With PET-OMAD-S (machine-learned potential), we obtain for an I-on-Se substitution (I(Se)) in TiSn3S6Se2 (space group C2) (1 of 4 replaced) a substitution energy of -0.46 eV.
With DFT (PBEsol), we obtain for a neutral Mg-on-Pd antisite (Mg(Pd)) (site 1 of 5) in MgSc3Pd12 (space group P4/mmm) (32-site supercell) a density of states within about 0.4 eV of the Fermi level of 0.643 states/eV per atom.
Calculations on an isolated sheet of Ti3VTe8 (space group R-3m) (2-layer slab) with rVV10 yield a magnetic moment of 0.10 μB per atom.
Calculations on Cu2GeSeTe2 (space group Imm2) with PET-OMat-S (machine-learned potential) yield a bulk modulus of 52 GPa.